First-principles data

La₂PbO₄ [Cmcm] by TASK => computed smallest direct gap 4.243 eV
C₁₄H₁₄N₄Se₄ [P1̄] by HSE06+D3(BJ) => computed smallest direct gap 0.463 eV
CI₄ [I4̄2m] by DD-r2SCANH+SOC => computed smallest direct gap 2.906 eV, median energy of the optical transitions 8.483 eV
Cu₂SiSe₃ [Cc], biaxial ε∥ = -2.4%, (010) plane by r2SCAN+D3(BJ) => computed smallest direct gap 0.868 eV
C4H10Cl2N10Zn [C2/c] by HSE06+D3 => computed smallest direct gap 5.786 eV
C3H5Br5NNb [Pna21] by r2SCAN+rVV10 => computed smallest direct gap 1.994 eV
rhombohedral Bi2Te3 [R-3m], +2.4% uniaxial strain along [0001] by HSE06+D3 => computed smallest direct gap 0.993 eV, hole mass (harmonic mean over directions) 0.263 m_e, energy relative to the unstrained cell 1.422 meV/atom, uniaxial stress, positive in tension 0.488 GPa; vs experiment: unstrained Bi2Te3 (R-3m): smallest direct gap 0.18 eV, hole mass 0.2 m_e (300 K)
GaBP₂ [P3m1] by v2-sregTM => computed smallest direct gap 0.686 eV
C₃H₅NSe₂ [P1̄], lattice fixed to that of C₃H₅NS₂ by r2SCAN+D3(BJ) => computed smallest direct gap 2.339 eV
C₂H₆S₂ [P2₁2₁2₁], +4.5% [100]/[010] shear strain by HISS => computed smallest direct gap 6.078 eV, hole mass (harmonic mean over directions) 3.335 m_e
Xe [P6₃/mmc], at 8 gigapascals by LDA (VWN) => computed smallest direct gap 6.304 eV; vs experiment: Xe (fcc, Fm-3m) at ambient pressure: band gap 9.3 eV
Si₂H₄O₂SSe [Pc], at 3 gigapascals by DD-RSH-CAM => computed smallest direct gap 5.616 eV
BiAs7S12 [Pm], -1.6% biaxial strain in the (010) plane by HSE06+D3(BJ) => computed smallest direct gap 1.622 eV
ordered Na₀.₅Li₀.₅VSe₁.₅S₀.₅ [C2/m] by hybrid DFT (HSE06) => computed smallest direct gap 0.771 eV, hole mass (harmonic mean over directions) 1.157 m_e
CaIn2Te4 [I422], -4.5% biaxial strain in the (001) plane, other dimensions held by TASK => computed smallest direct gap 1.519 eV
ordered In₀.₆₂₅Ga₀.₃₇₅P₀.₅As₀.₅ [Cm], biaxial ε∥ = +1.5%, (010) plane by B3LYP => computed smallest direct gap 1.039 eV
LiBGeO₄ [I4̄] by HSE06@PBE => computed smallest direct gap 6.920 eV
InGa7Se5S3 [P3m1], at 4.5 GPa by r2SCAN+D3(BJ) => computed smallest direct gap 1.485 eV
CsCuF6 [R-3] by AM05 (remark: doubtful: the cell may not be fully relaxed) => computed smallest direct gap 0.751 eV
ordered BeZn₀.₅Hg₂.₅S₄ [C2] by hybrid DFT (HSE06) => computed smallest direct gap 1.698 eV
Sr₂TeSeV₄O₁₆ [C2/m] by hybrid DFT (HSE06) => computed smallest direct gap 2.515 eV
Al₇PSb₆ [I4̄m2], +1% strain applied along the [100] axis by SCAN => computed smallest direct gap 1.030 eV
C₆H₇BrO₃ [P1] by HLE17 => computed smallest direct gap 5.409 eV
Cd₂SnPb₃Se₆ [P3̄m1] by hybrid DFT (HSE06) => computed smallest direct gap 0.739 eV
ScSiO [R3̄m], lattice fixed to that of YSiO by hybrid DFT (HSE06) => computed smallest direct gap 1.291 eV, hole mass (harmonic mean over directions) 0.715 m_e, median energy of the optical transitions 3.703 eV
Ga₂Si₂O₇ [C2/m], lattice fixed to that of In₂Si₂O₇ by hybrid DFT (HSE06) => computed smallest direct gap 3.887 eV
In₇P₅As₂ [I4̄m2] by B1WC (remark: doubtful: the k-mesh, or the interpolation on it, may be too coarse) => computed smallest direct gap 0.865 eV
ordered Mg₀.₁₂₅Zn₀.₈₇₅S₀.₅Se₀.₅ [P3m1] by hybrid DFT (HSE06) => computed smallest direct gap 2.682 eV
KAlSTe [I212121] by DFT (LDA) => computed smallest direct gap 2.700 eV
TlPb2F5 [I4/mmm] by hybrid DFT (HSE06) => computed smallest direct gap 4.739 eV
Fe₂Ba₂CuN₃ [C2/c] by hybrid DFT (HSE06) => computed smallest direct gap 1.861 eV, largest spin moment on one atom 3.226 μB
GeSi5 [P-3m1], +2% uniaxial strain along [0001], other dimensions held by HSE06@PBE => computed smallest direct gap 1.782 eV